{"formula": "O4Pt3", "sg": "Pm-3n", "xc": "r2SCAN", "rms vibrational amplitude of platinum along a single axis at T = 0 K [Å]": 0.026, "rms vibrational amplitude of oxygen along a single axis at T = 0 K [Å]": 0.056}
{"formula": "Cr5GaSe8", "sg": "F-43m", "xc": "r2SCAN", "average frequency weighted by the Ga partial VDOS [1/cm]": 161, "average frequency weighted by the Cr partial VDOS [1/cm]": 209, "average frequency weighted by the Se partial VDOS [1/cm]": 156}
{"formula": "Al2MgSe4", "sg": "I-4", "xc": "r²SCAN and r²SCAN+rVV10", "wavenumber of the highest-lying longitudinal polar phonon [1/cm]": 408}
{"formula": "MnS5Zn4", "sg": "P3m1", "xc": "r2SCAN", "remark": "without LO-TO splitting", "maximum zone-center phonon frequency (no LO-TO splitting) [1/cm]": 346}
{"formula": "BeCdO2", "sg": "Pna21", "xc": "r2SCAN", "powder d_eff [pm/V]": 3.37, "largest second-harmonic generation d coefficient for all-parallel polarisations [pm/V]": 4.99, "Miller coefficient [pm/V]": 0.108}
{"formula": "La3FeAlS7", "sg": "P63", "xc": "r2SCAN", "formation energy [eV per atom]": -1.96}
{"formula": "6R-TaSe2", "sg": "R3m", "xc": "r²SCAN+rVV10", "average on-site harmonic force constant for tantalum [N/m]": 205}
{"formula": "La2MoO8Si", "sg": "P21/c", "case": "for T = 300 K", "xc": "r2SCAN", "third-order force as a percentage of the second-order force for classical thermal displacements": 14, "Γ_4ph as a percentage of Γ_total for heat-carrying phonons": 9, "percentage of κ_lat carried by phonon coherences": 33}
{"formula": "KZn4P3", "sg": "R-3m", "case": "holes", "xc": "HSE06 + spin-orbit coupling", "900 K Seebeck coefficient when doped to 1e+18 carriers per cubic centimeter [μV/K]": 602, "900 K Seebeck coefficient when doped to 1e+19 carriers per cubic centimeter [μV/K]": 437, "900 K Seebeck coefficient when doped to 1e+20 carriers per cubic centimeter [μV/K]": 241, "900 K Seebeck coefficient when doped to 1e+21 carriers per cubic centimeter [μV/K]": 76}
{"formula": "BiScSe3", "sg": "R3m", "xc": "r²SCAN + spin-orbit coupling", "remark": "The undoped crystal's own electrons and holes change the coefficient by 10 μV/K or more up to 10¹⁸ per cm³ at 600 K and up to 10¹⁹ at 900 K, and the second set's often at heavier doping and lower temperature too. Those values hang on the gap, and on giving electrons and holes the same relaxation time. r2SCAN usually makes a gap too narrow. HSE06 gives these bands a gap of 0.65 eV", "intrinsic a-axis conductivity normalised by the relaxation time τ at 300 K [×10¹⁸ per Ω m s]": 4.2e-05, "intrinsic a-axis conductivity normalised by the relaxation time τ at 600 K [×10¹⁸ per Ω m s]": 0.019, "intrinsic a-axis conductivity normalised by the relaxation time τ at 900 K [×10¹⁸ per Ω m s]": 0.20, "undoped electrical conductivity over relaxation time along the c axis at 300 K [×10¹⁸ per Ω m s]": 4.6e-05, "undoped electrical conductivity over relaxation time along the c axis at 600 K [×10¹⁸ per Ω m s]": 0.016, "undoped electrical conductivity over relaxation time along the c axis at 900 K [×10¹⁸ per Ω m s]": 0.14}
{"formula": "Cd3SeS2", "sg": "Fdd2", "xc": "r²SCAN+rVV10", "maximum phonon frequency [1/cm]": 297, "frequency of the uppermost LO branch as q → 0 [1/cm]": 297, "mean vibrational frequency [1/cm]": 158, "Debye temperature θ_D from the average phonon frequency [K]": 303, "largest gap in the phonon spectrum [1/cm]": 52, "E_ZPE [meV/atom]": 29.4}
{"formula": "AuCu3S2", "sg": "P1", "case": "positive charge carriers (holes)", "xc": "HSE06 + spin-orbit coupling", "300 K Seebeck coefficient when doped to 1e+18 carriers per cubic centimeter [μV/K]": 428, "300 K Seebeck coefficient when doped to 1e+19 carriers per cubic centimeter [μV/K]": 234, "300 K Seebeck coefficient when doped to 1e+20 carriers per cubic centimeter [μV/K]": 79, "300 K Seebeck coefficient when doped to 1e+21 carriers per cubic centimeter [μV/K]": 29}